Calculated properties

## a-InGaZnO<sub>4</sub>, O atom (bonded to 1 In, 1 Ga and 2 Zn at 1.85 to 2.25 Å), pristine structure from quench run 5
HSE06 on r2SCAN geometries results
remark: such values missed their lab check; a learned potential made the glass
¹⁷O quadrupole coupling C_Q (eQV_zz/h): -2.57 MHz